Computed values

gaseous ZrCl3(OSiMe3), name: trichloro(trimethylsiloxo)zirconium
functional: G0W0@ωB97X-D3(BJ)//ωB97X-D3(BJ)
remark: not checked against measurements
binding energy of occupied level 1, counted from the highest, with levels of like energy grouped: 11.1 eV
binding energy of occupied level 2, counted from the highest, with levels of like energy grouped: 11.6 eV
binding energy of occupied level 3, counted from the highest, with levels of like energy grouped: 11.9 eV
binding energy of occupied level 4, counted from the highest, with levels of like energy grouped: 12.3 eV
binding energy of occupied level 5, counted from the highest, with levels of like energy grouped: 12.9 eV
binding energy of occupied level 6, counted from the highest, with levels of like energy grouped: 13.2 eV

corundum (aluminium oxide), Ca-Zr pair (Ca_Al–Zr_Al), charge +1, spin 1/2, about C1 symmetry, nucleus: O with 4 Al at 1.86 to 1.98 Å, 2.61 Å from the atom with the most spin
functional: DD-PBE0 on HSE06 geometries
isotropic part of the ¹⁷O hyperfine tensor: -3.27 MHz
¹⁷O anisotropic hfi parameter (A∥ − a)/2: -3.72 MHz
¹⁷O quadrupole coupling constant: 2.24 MHz
site spin magnetisation (Voronoi-cell integration): 0.019 electrons